First-principles data

- MnFeNiO4 (Imma), +0.8% uniaxial strain along [100]: MACE-MPA-0 (machine-learned potential) total energy per atom referenced to zero strain 0.358 meV/atom, σ (uniaxial, tension positive) 1.299 GPa